Calculated properties

Task: estimate the HSE06 result for cubic Ba3InO (Pm-3m).
Answer: volume 33 Å³ per atom